First-principles data

VTi3C3N (11-20) (R3m, rhombohedral), 6.0 Å film by HSE -> work function 3.68 eV